Computed values

- RhHfGe (P-62m), r2SCAN structure: PBEsol areal ballistic conductance for transport normal to the (0001) plane 0.462 ×10¹⁵ S/m², areal ballistic conductance for transport normal to the (10-10) plane 0.353 ×10¹⁵ S/m², areal ballistic conductance for transport normal to the (11-20) plane 0.360 ×10¹⁵ S/m², areal ballistic conductance for transport normal to the (10-11) plane 0.467 ×10¹⁵ S/m²
- amorphous InGaO_x (In/Ga = 1/5), O atom (neighbours Ga at 1.85 Å (which has 4 O), Ga at 1.95 Å (5 O), In at 2.11 Å (5 O); 2.94 Å from the defect) at an O vacancy (charge +1; the missing O was bonded to 1 In and 2 Ga; nearest metals Ga at 1.8 Å, Ga at 2.0 Å, In at 2.1 Å, Ga at 3.6 Å and Ga at 3.6 Å): r2SCAN (remark: not checked against measurements; a learned potential made the glass; this form is never the stable one in HSE06) ¹⁷O Fermi contact term -63.2 MHz, principal ¹⁷O hyperfine coupling constant of smallest magnitude -54.0 MHz, intermediate-magnitude principal value of the ¹⁷O hyperfine tensor -55.0 MHz, largest-magnitude principal value of the ¹⁷O hyperfine tensor -80.6 MHz
- the aqueous cleavage of the Ti-O bond of Ti(OH)3-OSi(OH)3 (a cluster model of a silicate of Ti) by HF2⁻, 3 further explicit waters, etchant at 1 mol/L, a path on which the metal first binds the new group: ωB97M-V/C-PCM//B3LYP-D4 (remark: this method missed its lab check; includes the metal's uptake of water; the metal may hold too few waters; forms with a further bridge, which can be much lower, were left out) Gibbs energy change ΔG for forming the prereaction complex from the separated reactants at 25 °C -9.6 kJ mol⁻¹, Gibbs free energy of the first transition state (Ti-F bond formation) relative to the separated reactants at 25 °C 0.5 kJ mol⁻¹, free-energy difference at 25 °C (first intermediate, with the bond intact and a non-water entering group attached to the metal, minus separated reactants) -31.3 kJ mol⁻¹, Gibbs free energy of TS2 (Ti–F bond formation) relative to the separated reactants at 25 °C -17.7 kJ mol⁻¹, Gibbs free energy change at 25 °C from the separated reactants to the second intermediate, with the bond intact and a new non-water ligand on the metal center -72.3 kJ mol⁻¹, Gibbs energy ΔG of transition state 3 (involving 2 hydrogen transfers) at 25 °C referenced to the reactants at infinite separation -19.3 kJ mol⁻¹
- amorphous In-Ga-Zn oxide (In:Ga:Zn = 3:2:1), Ga atom (bonded to 5 O; 3.31 Å from the defect) at interstitial H (charge -1; as H on metal; nearest metals In at 1.9 Å, In at 1.9 Å, Zn at 2.7 Å, In at 3.2 Å and In at 3.3 Å): HSE06 on r2SCAN geometries (remark: such values missed their lab check; a learned potential made the glass; usually not the lowest form at this charge) C_Q (e²qQ/h) of ⁷¹Ga 9.2 MHz
- wurtzite GaN with 4.17% Mg and 4.17% Hf on the cation sublattice, stress-free, one quasi-random Ga44Mg2Hf2N48 cell: r2SCAN+rVV10 (remark: not checked against measurements) piezoelectrically stiffened longitudinal sound velocity along the c axis 7.75 km s⁻¹
- the aqueous equilibrium [Co(H2O)6]³⁺ + C2H3O2⁻ ⇌ [Co(C2H3O2)(H2O)5]²⁺ + H2O, ligand, in any protonation state: acetate: LC-ωPBE-D3(BJ)/SMD//B3LYP-D4 with no outer waters (remark: the same calculation in ωB97M-V/SMD missed its lab check; the method's mean absolute error on like measurements is 8.8 log units) log10 K_assoc at T = 25 °C 17.7
- free-standing (101) slab of polar orthorhombic (Pca21) Hf0.5Zr0.5O2 with 8 cation layers, polar axis c, Hf and Zr in alternate planes, with 5 H2O taken up on each face per 37 Å² cell: r2SCAN+rVV10 (remark: not checked against measurements) mean QTAIM charge of the cations in cation plane 1 from the surface at the positive end of the polarization 2.69 e, mean QTAIM charge of the cations in cation plane 2 from the surface at the positive end of the polarization 2.67 e, mean QTAIM charge of the cations in cation plane 3 from the surface at the positive end of the polarization 2.67 e, mean QTAIM charge of the cations in cation plane 4 from the surface at the positive end of the polarization 2.67 e, mean QTAIM charge of the cations in cation plane 5 from the surface at the positive end of the polarization 2.68 e, mean QTAIM charge of the cations in cation plane 6 from the surface at the positive end of the polarization 2.67 e
- interstitial metal impurity, Ru, in hydrogenated amorphous Si with 10 at.% H, charge +1, mean over cells: r2SCAN (remark: not checked against measurements; a learned potential made the glass; a saddle is unconfirmed; a lower path may be missing; charge or spin leaves the guest in some cells) diffusion barrier for 10 Å of travel starting at the global-minimum site 2.18 eV
- amorphous Si3N4 surface with 4.3 NH2 nm⁻² and 4.3 NH nm⁻², reaction N-H* + Ru(PhEt)(Et-chd) → N-Ru(Et-chd)(PhEt·H)* (Ru(PhEt)(Et-chd) = (1-ethyl-1,4-cyclohexadiene)(ethylbenzene)ruthenium) at a full inhibitor layer of butanal (bound by butanal → C4H8O*; 0.9 per nm²), 1.16 nm² cell: r2SCAN+rVV10 (remark: not checked against measurements; an unconfirmed saddle; its edge-sharing tetrahedra may be unusually reactive; one patch of a glass that a learned potential made; the slab has a lower form) TS energy relative to separated reactants 1.08 eV, barrier height measured from the adsorbed state 2.13 eV, ΔE_TS = E_TS(with inhibitor) − E_TS(without inhibitor), best site on each surface 0.12 eV
- amorphous InGaZnO_x (In/Ga/Zn molar ratio 2/1/2), O atom (bonded to 3 In and 1 Zn; 3.25 Å from the defect) at interstitial H (charge +1; as a hydroxyl; nearest metals In at 2.6 Å, In at 2.7 Å, Zn at 2.7 Å, Zn at 2.8 Å and Zn at 3.0 Å): HSE06 on r2SCAN geometries (remark: such values missed their lab check; a learned potential made the glass) ¹⁷O NMR quadrupolar coupling parameter C_Q 3.27 MHz
- wurtzite GaN containing 25 at.% scandium relative to total cations, (0001) film at -3% biaxial strain, one quasi-random Ga36Sc12N48 cell, uniform polarization reversal through the layered hexagonal structure: PBEsol spontaneous polarization P_s (half the switched charge along c) 135.6 μC/cm²
- Al(acac)(CH3) adsorbed on Mo(321), acac: acetylacetonate: RPBE//rev-vdW-DF2 (remark: the same calculation in rev-vdW-DF2 missed its lab check) formation energy referenced to solid Al and gas-phase CH4, H2O and H2 3.85 eV
- hydroxylated monoclinic ZrO2(-111) facet bearing 4.5 bridging OH groups per square nanometer, reaction O-H* + Ru(EtCp)(NC4H4) → O-Ru(EtCp)* + pyrrole (Ru(EtCp)(NC4H4) = (ethylcyclopentadienyl)(pyrrolyl)ruthenium), 1.33 nm² cell: r2SCAN+rVV10 length of the new Ru-O bond in the product 1.95 Å
- gas-phase reaction TiCl3(hfac) → TiCl3 + hfac, hfac: hexafluoroacetylacetonato: a collision-limit estimate on r2SCAN-D4//PBE0-D3(BJ) (remark: not checked against measurements) log10 of an upper bound on the high-pressure rate constant in s⁻¹ at 200 °C -21.9, log10 of an upper bound on the high-pressure rate constant in s⁻¹ at 300 °C -14.4, log10 of an upper bound on the high-pressure rate constant in s⁻¹ at 400 °C -9.2
- Nb-doped InGaZnO4 (R3m, 6.25% of Ga sites, 7.7×10²⁰ cm⁻³), crystal with Ga and Zn in separate layers, periodic array of neutral dopants, at the undoped r2SCAN lattice, site symmetry m, no spin-orbit coupling: TASK on r2SCAN geometries (remark: not checked against measurements; another form is close in energy, and other methods may prefer it) mean energy of the lowest minority-spin Nb d level in the conduction band (above the valence band edge) 4.75 eV, bottom of the lowest minority-spin Nb d level in the conduction band (above the valence band edge) 4.65 eV, top of the lowest minority-spin Nb d level in the conduction band (above the valence band edge) 4.84 eV, filling of the lowest minority-spin Nb d level in the conduction band 0.0 %, share on Nb of the lowest minority-spin Nb d level in the conduction band 66 %
- the gas-phase dissociative electron attachment e⁻ + IF6 → IF5⁻ + F: r2SCAN-D4//ωB97X-D3(BJ) (remark: not checked against measurements) thermochemical onset at 0 K -1.17 eV
- Al0.75Sc0.25N (wurtzite), Hf content 6.25% of cation sites, compensating cation vacancies 2.08% of cation sites, stress-free, one quasi-random Al32Sc12Hf3N48 cell: HSE06 (remark: the same calculation in r2SCAN+rVV10 missed its lab check) kt² 21.4 %
- molybdenite (MoS2) (P63/mmc), B_i center: DD-RSH-CAM (remark: a lower state may be missing; this method missed its lab check) ε(−/+) − E_v 0.55 eV, E_c − ε(−/+) 0.92 eV
- O segregated to the coincidence interface between Mo(110) and Ti(0001), one solute atom per 1.05 nm², matched at 15:14 surface cells, rotated by 0.4°, Ti strained by 1.4% and -0.6%: r2SCAN (remark: not checked against measurements; an idealized interface, with no sites tried inside the Ti; the partner has distorted; a lower, rearranged form isn't counted) ΔE_seg for the lowest-energy segregation site, bulk Mo interstitial reference (negative = attractive) -4.80 eV
- BiPd (P63/mmc): PBEsol unit cell dimension a 4.2599 Å, unit-cell parameter c 5.6262 Å; vs lab value: a = 4.23, c = 5.69 Å (sobolevskite)
- thermal ALD of TiAl on Al-terminated γ-TiAl(110) from Ti(CH3CH(CH3)O)4, then Al(C2H5)3, doses: 10 Pa for 2 s then 100 Pa for 10 s, with 5 s purges: a mean-field microkinetic model on optB88-vdW//rev-vdW-DF2 (worse than guessing on published processes) (remark: this model missed its lab check; the model has no sink for the precursor's carbon, so any that stays limits growth; saturation is unsure, as dense layers rebuild the surface; no growth of TiAl, with solid TiC favoured; that may be false, as this functional puts deposition too far uphill; not yet steady) net growth per cycle (GPC) of Al at 200 °C 0.032 atoms/nm², net growth per cycle (GPC) of Ti at 200 °C 0.012 atoms/nm²
- initially bare monoclinic HfO2(-111), then modified (O replaced by 2 F: 5.3 per nm²), recoil ejection of HfF from the surface, kick along the outward normal to the group HfF as a whole, which has 3 Hf-O and 4 Hf-F bonds to the surface and whose Hf lies 1.86 Å below the highest atom, 1.31 nm² cell at 0 K: r2SCAN mean Bader charge on the bonded O neighbors before the kick -1.28 e
- polar orthorhombic (Pca21) HfO2 with Sr on 3.12% of the cation sites and compensating vacancies on 1.56% of the O sites, (111) film at -3% biaxial strain, one quasi-random Hf31SrO63 cell: r2SCAN+rVV10 volume per cation 32.18 Å³, mean polar displacement of the anions from their fluorite sites 0.302 Å, (σ_xx + σ_yy)/2 with z along the plane normal, tensile positive -13.4 GPa
- alpha-quartz SiO2 (P3221), Ir_Si center, charge -3, spin 1, about C1 symmetry, nucleus: Ir with 4 O at 1.91 to 2.18 Å and 1 Si at 2.23 Å, part of the defect and with the most spin: PBEsol on HSE06 geometries (remark: transition-metal guests' couplings missed their lab check; the ground state is unsure; the orbital term is left out, and may be large; the isotropic part lacks core polarization) axial ¹⁹³Ir hyperfine coupling b (A∥ = a + 2b) -14.0 MHz
- bare MgO(100), ligand transfer O* + NbF5 → O-NbF4* + F*, which hands F to a top Mg atom (originally bonded to 5 O), 1.41 nm² cell: r2SCAN+rVV10 length of the newly formed F-Mg bond in the product 1.98 Å, length of the newly formed Nb-O bond in the product 1.95 Å
- adsorbed SiBrI2 on Si-terminated NbSi2(10-12): rev-vdW-DF2 shortest Si-Nb distance (adsorbate Si, surface Nb) 2.57 Å, shortest I-Si distance (adsorbate I, surface Si) 3.06 Å, shortest I-Nb distance (adsorbate I, surface Nb) 3.10 Å, bromine–silicon bond length in the adsorbate 2.29 Å, maximum Si-I bond length within the adsorbate 2.71 Å
- indium–osmium neutral-atom pair in isolation, lowest electronic state found: scalar-relativistic r2SCAN highest occupied orbital eigenvalue ε_H at 0.9 Å -6.14 eV, highest occupied orbital eigenvalue ε_H at 1 Å -5.83 eV, highest occupied orbital eigenvalue ε_H at 1.1 Å -5.64 eV, highest occupied orbital eigenvalue ε_H at 1.2 Å -5.37 eV, highest occupied orbital eigenvalue ε_H at 1.3 Å -5.12 eV, highest occupied orbital eigenvalue ε_H at 1.4 Å -4.99 eV
- zinc-blende AlAs, B_i center, in the lowest form on its migration path: r2SCAN (remark: a rival form or path lies close; not checked against measurements) defect relaxation volume in charge state +1 at E_F = E_VBM 19.6 Å³, relaxation volume in charge state +1 with the Fermi level at the conduction band minimum 16.4 Å³
- SiClOCH(CH2N(CH3)2)(CH3) on Ni/Si-terminated NiSi(111): r2SCAN+rVV10//rev-vdW-DF2 (remark: the same calculation in rev-vdW-DF2 missed its lab check) formation energy (against CH4(g), NH3(g), H2O(g), SiH4(g), HCl(g) and H2(g)) 1.30 eV
- rutile-structured TiO2 with La-for-Ti and F-for-O substitutions (1 and 1, respectively, per 16-f.u. supercell), lowest arrangement found, stress-free, space group Cm, the ideal rutile cell's axes a ≤ b: r2SCAN+rVV10 (remark: not checked against measurements; the rutile cell is partly reconstructed; the rutile cell can't hold a distortion that may lower it; undoped rutile TiO2 comes out much too soft; includes local shifts around the defects) average polar displacement of Ti along a 0.047 Å, average polar displacement of Ti along b 0.020 Å, average c-axis polar displacement of titanium atoms 0.000 Å
- zinc-blende GaSb (F-43m), Te_Sb center, charge +1, no free-carrier scattering, 1e20 defects/cm³, 300 K, relaxation-time approximation: PBEsol (partly with r2SCAN force constants) + T-matrix and Boltzmann transport (remark: the same calculation in r2SCAN missed its lab check on dopants that give free carriers; the defect's scattering is probably a little low; the host's gap nearly or wholly closes in this functional) 50% accumulation frequency of the lattice thermal conductivity 1.1 THz, phonon mean free path Λ corresponding to a normalized cumulative thermal conductivity of 50% 430 nm
- gaseous AsOCl, name: chlorooxoarsenic: binary-encounter-Bethe (BEB) theory on Hartree-Fock orbitals with an ωB97M-V threshold (remark: not checked against measurements) maximum total electron-impact ionization cross section 7.54 Å², electron kinetic energy at the ionisation cross-section peak (E_peak) 76 eV